With DFT-HSE06, we obtain for the indium vacancy (V_In) close to the interface of arsenic-terminated In0.5Ga0.5As(001) with Al2O3 (5.4 Å into the In0.5Ga0.5As from interface 2, the lower As-terminated (001) face of In0.5Ga0.5As against Al2O3, at a site bonded to 4 As) (remark: one site in one model; this method missed its lab check) an isotropic As-75 hyperfine coupling of the atom with the most spin (charge state 0) of 429.9 MHz.